DFT results

| crystal | symmetry | system | method | remark | result |
|---|---|---|---|---|---|
| GaZn2CaSi | I-4m2, #119 | - | HSE06 | - | calculated energy gap 0.0 eV |
| trirutile V2WO6 | - | Ta-on-W substitution, 1 out of 4 | OFR2 | doubtful: it includes the strain energy of another functional's geometry | substitution energy -2.7 eV |